First-principles data

r2SCAN+rVV10 gives AuZnBi (R-3m) a formation energy of -0.04 eV per atom.

r2SCAN meta-GGA predicts that LiNpBe2H8 (P-3m1, No. 164) has a hole mass (in the ab plane) of 26 m_e.

r2SCAN meta-GGA gives Cs2BeO2 (C2/m, No. 12) a distance to the next valence band of 0.01 eV.

r2SCAN+U gives K4CdNp3O12 (Im-3m, No. 229) a formation energy of -2.63 eV per atom.

r2SCAN meta-GGA predicts that Sr2CuAu4Ge3 (P-4m2, No. 115) has a mean interband ε2 from 800 to 2500 nm of 25.

r2SCAN meta-GGA gives SrMg11Ag (C2/m, No. 12) a mean Bader basin volume (Sr) of 22.7 Å³, a mean Bader basin volume (Mg) of 17.3 Å³ and a mean Bader basin volume (Ag) of 63.8 Å³.

HSE06 hybrid DFT gives AgCu(NH3)4(SCN)3 (C2/m) a calculated band gap of 3.57 eV.

r2SCAN meta-GGA predicts that La6RuRhPt2 (R3, No. 146) has an electrons per atom (filled shells, Rh 4d) of 8.4, a band centre from the Fermi level (filled shells, Rh 4d) of -2.57 eV, an electrons per atom (filled shells, Pt 5d) of 8.9 and a band centre from the Fermi level (filled shells, Pt 5d) of -3.89 eV.

r2SCAN+U gives Na3CeBr6 (C2) an electron density of states mass of 35 m_e, an effective density of conduction states at 300 K of 5.1e+21 per cm³, a distance to the next conduction band of its spin of 0.00 eV, a distance to the conduction bottom of the other spin of 0.85 eV, a hole density of states mass of 24 m_e and an effective density of valence states at 300 K of 2.9e+21 per cm³.

r2SCAN meta-GGA predicts that Y12Ni6Zn (Im-3) has a bulk modulus of 56 GPa.

r2SCAN meta-GGA predicts that Ni5AlSb (P4/mmm, No. 123) has a field gradient Vzz (Al) of -0.73 ×10²¹ V/m², a field gradient's asymmetry (Al) of 0.00, a quadrupole coupling size (Al) of 2.60 MHz, a highest NQR line (Al) of 0.779 MHz, a field gradient Vzz (Sb) of -6.92 ×10²¹ V/m² and a field gradient's asymmetry (Sb) of 0.00.

HSE06 hybrid DFT predicts that CrSbO4 (I-4m2, No. 119) has a calculated least direct gap of 3.21 eV and a calculated band gap with spin-orbit coupling of 3.05 eV.

r2SCAN meta-GGA gives DyNi4Au (F-43m) a net moment without 4f moments of 1.37 μB per formula unit, a magnetisation without 4f moments of 0.19 T and a spin polarisation at Fermi level percent without 4f moments of -70.

r2SCAN shifted to the HSE06 gap predicts that K2MoI4O14 (C2/c) has an onset of direct absorption at 1 per μm of 4.54 eV, a calculated onset above band gap of 0.18 eV, an onset of direct absorption at 10 per μm of 4.65 eV, a direct absorption at 589 nm of 0.00 per μm and an efficiency of an ideal solar cell 0.5 μm thick by direct absorption of 0.0 %.

r2SCAN meta-GGA predicts that Sr2Au3In4Sn (P-4m2, No. 115) has a unscreened plasma energy of free electrons of 4.90 eV, a least unscreened plasma energy over polarisations of 3.91 eV, a lowest plasmon of 11.12 eV, a plasmonic quality −ε1/ε2 at 633 nm of 0.58, a sunlight absorbed by an opaque piece of 35 % and a daylight through a 10 nm film of 31 %.

r2SCAN meta-GGA predicts that YCo2Zn5 (Immm, No. 71) has a reflectance (450 nm) of 59 %, a reflectance (550 nm) of 66 %, a reflectance (633 nm) of 70 % and a reflectance (650 nm) of 70 %.

r2SCAN+rVV10 gives Cu2ZnSnTe2Se2 (C2) an elastic constant (C11) of 93.6 GPa, an elastic constant (C12) of 50.4 GPa, an elastic constant (C13) of 38.2 GPa, an elastic constant (C22) of 80.6 GPa, an elastic constant (C23) of 49.9 GPa and an elastic constant (C33) of 92.6 GPa.

r2SCAN meta-GGA predicts that Zn5Ga (P4/mmm, No. 123) has a plasma frequency of 10.22 eV, a rms Fermi velocity of 14.7 ×10⁵ m/s, a resistivity times mean free path of 7.25 ×10⁻¹⁶ Ω m², a lowest plasma frequency of 9.25 eV, a highest plasma frequency of 10.68 eV and a resistivity times mean free path along best axis of 6.76 ×10⁻¹⁶ Ω m².

r2SCAN meta-GGA gives CaBi2IrO8 (Cmmm) a states at the Fermi level per eV per atom of its element (Ca 3d) of 0.020, a states at the Fermi level per eV per atom of its element (Bi 6s) of 0.078, a states at the Fermi level per eV per atom of its element (Bi 6p) of 0.007, a states at the Fermi level per eV per atom of its element (Ir 5d) of 0.35 and a states at the Fermi level per eV per atom of its element (O 2p) of 0.093.

r2SCAN meta-GGA predicts that Ni12Sn3Si (P4/mmm) has a net spin moment (with spin-orbit coupling) of 0.58 μB per formula unit.

r2SCAN+U+rVV10 predicts that HgNpVI6 (P312, No. 149) has a calculated band gap of 0.65 eV.

r2SCAN meta-GGA predicts that Hf2VSi2 (P4/mbm, No. 127) has a nearest neighbours (Si–Si) of 2.40 Å, a nearest neighbours (V–Si) of 2.60 Å and a nearest neighbours (Hf–Si) of 2.63 Å.

r2SCAN meta-GGA gives Fe2Zn (P-3m1, No. 164) a magnetic moment of 1.59 μB per atom.

r2SCAN meta-GGA gives Sr2RhZrO6 (P-1, No. 2) a states at the Fermi level of 0.38 per eV per atom.